Computed values

| Compound | Space group | Method | abs. cross section per particle volume (small sphere in water, 400–700 nm) [μm²/μm³] | abs. cross section per particle volume (small sphere in water, 700–1350 nm) [μm²/μm³] |
|---|---|---|---|---|
| YLaC4 | C2/m | r2SCAN | 65 | 3.3 |